Computed values

InZn4Ag3 (space group #51) was studied in r²SCAN, where its nearest neighbours (Zn–Zn) equals 2.72 Å, its nearest neighbours (Ag–Zn) equals 2.77 Å and its nearest neighbours (Zn–In) equals 2.88 Å.
Within r²SCAN, Al2RuZr6 (space group #189) is found to have a nearest neighbours (Zr–Ru) of 2.66 Å and a nearest neighbours (Zr–Al) of 2.96 Å.
SnP4O11 (space group Cmce) was studied in r²SCAN, where its nearest neighbours (P–O) equals 1.46 Å and its nearest neighbours (Sn–O) equals 2.21 Å.
MnYGeO5 (space group #2) was studied in r2SCAN+U, where its nearest neighbours (Ge–O) equals 1.74 Å, its nearest neighbours (Mn–O) equals 1.86 Å and its nearest neighbours (Y–O) equals 2.21 Å.
Ir2Ga (space group Cmc21) was studied in r²SCAN, where its nearest neighbours (Ir–Ga) equals 2.51 Å.
CrHfB4 (space group #65) was studied in r²SCAN, where its nearest neighbours (B–B) equals 1.70 Å, its nearest neighbours (Cr–B) equals 2.20 Å and its nearest neighbours (Hf–B) equals 2.50 Å.
Within r²SCAN, Cs2Rb3F5 (space group C2/m) is found to have a nearest neighbours (Rb–F) of 2.62 Å and a nearest neighbours (Cs–F) of 3.00 Å.
CrK3S3 (space group #12) was studied in r2SCAN+rVV10, where its nearest neighbours (Cr–S) equals 2.25 Å and its nearest neighbours (K–S) equals 3.01 Å.
Ni4ZrHf2As4 (space group #6) was studied in r²SCAN, where its nearest neighbours (Ni–As) equals 2.36 Å, its nearest neighbours (Hf–As) equals 2.59 Å and its nearest neighbours (Zr–As) equals 2.74 Å.
Within r²SCAN, Al2Cu4HfCa (space group #187) is found to have a nearest neighbours (Cu–Al) of 2.49 Å, a nearest neighbours (Hf–Cu) of 2.61 Å and a nearest neighbours (Ca–Cu) of 2.94 Å.
Ag2AsHSe4 (space group #1) was studied in r²SCAN, where its nearest neighbours (H–Se) equals 1.48 Å, its nearest neighbours (As–Se) equals 2.33 Å and its nearest neighbours (Ag–Se) equals 2.60 Å.
Ge3TeSe2 (space group #36) was studied in r2SCAN+rVV10, where its nearest neighbours (Ge–Se) equals 2.52 Å and its nearest neighbours (Ge–Te) equals 2.73 Å.
Ba2Ca(VO)2(PO4)4 (space group Pc) was studied in r²SCAN, where its nearest neighbours (P–O) equals 1.48 Å, its nearest neighbours (V–O) equals 1.57 Å, its nearest neighbours (Ca–O) equals 2.36 Å and its nearest neighbours (Ba–O) equals 2.59 Å.
Within r²SCAN, lithium rhodate(IV) (space group #70) is found to have a nearest neighbours (Rh–O) of 2.00 Å and a nearest neighbours (Li–O) of 2.06 Å.
Within r²SCAN, GaCo2Sc (space group #123) is found to have a nearest neighbours (Co–Ga) of 2.60 Å and a nearest neighbours (Sc–Co) of 2.60 Å.
C20H13Cl2N3 (space group P-1) was studied in r2SCAN+rVV10, where its nearest neighbours (C–H) equals 1.08 Å, its nearest neighbours (C–N) equals 1.33 Å, its nearest neighbours (N–N) equals 1.35 Å, its nearest neighbours (C–C) equals 1.39 Å and its nearest neighbours (C–Cl) equals 1.74 Å.
AlAu3Pd4 (space group #139) was studied in r²SCAN, where its nearest neighbours (Pd–Al) equals 2.70 Å and its nearest neighbours (Pd–Au) equals 2.70 Å.
Within r2SCAN+rVV10, K4La3US8 (space group R-3m) is found to have a nearest neighbours (U–S) of 2.85 Å, a nearest neighbours (La–S) of 2.90 Å and a nearest neighbours (K–S) of 3.21 Å.
Te2O3F3 (space group R-3) was studied in r2SCAN+rVV10, where its nearest neighbours (Te–F) equals 1.86 Å and its nearest neighbours (Te–O) equals 1.89 Å.
Within r2SCAN+rVV10, OsRb2O2Cl4 (space group #139) is found to have a nearest neighbours (Os–O) of 1.74 Å, a nearest neighbours (Os–Cl) of 2.40 Å and a nearest neighbours (Rb–Cl) of 3.35 Å.
Within r2SCAN+rVV10, C8H16Au2N8Ni (space group C2/m) is found to have a nearest neighbours (N–H) of 1.02 Å, a nearest neighbours (C–H) of 1.09 Å, a nearest neighbours (C–N) of 1.16 Å, a nearest neighbours (Au–C) of 1.98 Å and a nearest neighbours (Ni–N) of 2.09 Å.
Within r²SCAN, ThCr2Si2-type Co2ScSi2 is found to have a nearest neighbours (Co–Si) of 2.22 Å and a nearest neighbours (Sc–Si) of 2.90 Å.
Within r2SCAN+U, CeK2RbCl6 (space group #14) is found to have a nearest neighbours (Ce–Cl) of 2.75 Å, a nearest neighbours (K–Cl) of 3.12 Å and a nearest neighbours (Rb–Cl) of 3.15 Å.
Within r²SCAN, LaScP2O8 (space group #164) is found to have a nearest neighbours (P–O) of 1.52 Å, a nearest neighbours (Sc–O) of 2.07 Å and a nearest neighbours (La–O) of 2.58 Å.